DFT results

Within PBE, Li6CuO10 [Cm] is found to have a formation energy of -1.07 eV per atom. Mn3MgC [Pm-3m] was studied in PBE, where its formation energy equals 0.04 eV per atom. Within r2SCAN, Ba3Li4As4 [Immm] is found to have a formation energy of -1.12 eV per atom. GaPd3 [I4/mmm] was studied in PBE, where its formation energy equals -0.46 eV per atom. Within r2SCAN+rVV10, Ag2S4O13 [C2] is found to have a formation energy of -1.10 eV per atom. Within r2SCAN, Ta2LiS4 [P-6m2] is found to have a formation energy of -1.35 eV per atom. Within r2SCAN, CuCo9Zr3Si6 [P6/mmm] (nonmagnetic calculation) is found to have a formation energy of -0.47 eV per atom. Within r2SCAN, Na2B4O6(C2O4) [Pm] is found to have a formation energy of -2.09 eV per atom.